First-principles data

We ran MACE-MPA-0 (machine-learned potential) on InSrBaAsO6 (space group F-43m, no. 216) and found that its lowest optical phonon frequency at Γ (imaginary shown as negative) is -75.76 cm⁻¹.
When AuCuBa2 (space group P63/mmc, no. 194) (uniaxially strained by +1.5% along [1-100]) is calculated with CHGNet 0.3.0 (machine-learned potential), the lowest optical phonon frequency at Γ (imaginary shown as negative) is 11.29 cm⁻¹.
We ran DFT-HSE06 on SnCdLi2Br6 (space group R3, no. 146) (-1.5% biaxial strain parallel to (10-10)) and found that its lowest optical phonon frequency at Γ (imaginary shown as negative) is 47.52 cm⁻¹.
We ran DFT-PBEsol on AlGa (space group P-6m2) and found that its lowest optical phonon frequency at Γ (imaginary shown as negative) is 76.18 cm⁻¹.
When AuNCO (space group P21/m, no. 11) is calculated with r2SCAN+D3(BJ), the lowest optical phonon frequency at Γ (imaginary shown as negative) is 56.36 cm⁻¹.
We ran DFT-PBEsol on RhMoZr2 (space group P4/mmm, no. 123) and found that its lowest optical phonon frequency at Γ (imaginary shown as negative) is 103.4 cm⁻¹, its phonon-limited in-plane resistivity ρ_ab at 300 K is 26.17 uOhm cm, its ρ_c (phonon-limited, 300 K) is 30.30 uOhm cm, its e-ph coupling constant is 0.538 and its electronic mean free path at T = 300 K is 4.701 nm.
When Sr2YSbO6 (space group C2/m) is calculated with DFT-PBEsol, the lowest optical phonon frequency at Γ (imaginary shown as negative) is 70.61 cm⁻¹, the average high-frequency dielectric constant is 4.029 and the directionally averaged long-wavelength refractive index is 2.007.
We ran r2SCAN+rVV10 on TiSn2Te6 (space group C2/m, no. 12) and found that its lowest optical phonon frequency at Γ (imaginary shown as negative) is 28.42 cm⁻¹.